Simulation summary

DFT (r2SCAN) predicts that a Zn atom (bonded to 4 O; 3.03 Å from the defect) at interstitial H (charge -1; as H on metal; nearest metals In at 1.8 Å, In at 1.9 Å, Zn at 3.0 Å, In at 3.2 Å and Ga at 3.2 Å) in non-crystalline In–Ga–Zn oxide with [In]:[Ga]:[Zn] = 3:2:1 (remark: such values missed their lab check; a learned potential made the glass; usually not the lowest form at this charge; includes a lasting rearrangement of the glass) has a ⁶⁷Zn NMR quadrupolar coupling parameter C_Q of 6.3 MHz and an asymmetry parameter of the nuclear quadrupole interaction of 0.38.

DFT (r2SCAN) predicts that a Zn atom (bonded to 4 O; 2.74 Å from the defect) at interstitial H (charge +1; as a hydroxyl; nearest metals Zn at 2.4 Å, In at 2.5 Å, Zn at 2.7 Å, In at 2.8 Å and Ga at 2.8 Å) in amorphous In-Ga-Zn oxide (In:Ga:Zn = 3:1:2) (remark: such values missed their lab check; a learned potential made the glass) has a ⁶⁷Zn NMR quadrupolar coupling parameter C_Q of 32.7 MHz and an asymmetry parameter of the nuclear quadrupole interaction of 0.84.

LAK on r2SCAN geometries gives a Zn atom (bonded to 4 O; 3.72 Å from the defect) at interstitial H (charge -1; as H on metal; nearest metals In at 1.7 Å, Zn at 1.8 Å, In at 2.1 Å, In at 3.3 Å and In at 3.4 Å) in amorphous In-Zn-O with In:Zn = 2:1 (remark: such values missed their lab check; a learned potential made the glass; usually not the lowest form at this charge) a ⁶⁷Zn NMR quadrupolar coupling parameter C_Q of 42.7 MHz.

HSE06 on r2SCAN geometries gives a Zn atom (bonded to 4 O at 1.93 to 2.03 Å) in amorphous In-Zn-O with In:Zn = 1:5 (defect-free, melt-quenched sample 3) (remark: such values missed their lab check; a learned potential made the glass) a ⁶⁷Zn NMR quadrupolar coupling parameter C_Q of 15.0 MHz.